With SevenNet-0 (machine-learned potential), we obtain for Mo2WTa3 (No. 123) a lowest zone-center optical phonon frequency (negative if imaginary) of 64.38 cm-1.